Simulation summary

Calculations on a CuInP2Se6 monolayer with the CuInP2S6 prototype structure (biaxial strain ε = -2%, zero polar displacement, lattice fixed to that of the polar phase) with PBEsol (remark: not checked against measurements) yield an energy difference from the polar phase of 4.89 meV per 10-atom cell.